- H-Si(111) with one Si-H bond on each topmost Si atom, recoil ejection of H from the surface, kick 50° from the outward normal at a random open azimuth to the H atom, which has 1 H-Si bond to the surface and is outermost, 1.15 nm² cell at 0 K, one trajectory after a recoil of 4.932 eV: r²SCAN molecular dynamics kinetic energy of the H along the normal (at 3.13 fs) 0.93 eV, kinetic energy of the H along the normal (at 8.26 fs) 0.25 eV, kinetic energy of the H along the normal (at 16.69 fs) 0.17 eV, kinetic energy of the H along the normal (at 27.03 fs) 0.10 eV, kinetic energy of the H along the normal (at 38.65 fs) 0.09 eV, kinetic energy of the H along the normal (at 50.87 fs) 0.08 eV
- F/H-terminated AlN(10-10) surface, with one F atop every topmost Al and one H atop every topmost N, recoil ejection of H from the surface, kick along the outward normal to the H atom, which has 1 H-N bond to the surface and lies 0.64 Å below the highest atom, 0.93 nm² cell at 0 K, one trajectory after a recoil of 5.507 eV: r²SCAN molecular dynamics kinetic energy of the H along the normal (at 1.79 fs) 3.45 eV, kinetic energy of the H along the normal (at 4.32 fs) 1.36 eV, kinetic energy of the H along the normal (at 8.34 fs) 0.57 eV, kinetic energy of the H along the normal (at 14.13 fs) 0.30 eV, kinetic energy of the H along the normal (at 21.44 fs) 0.21 eV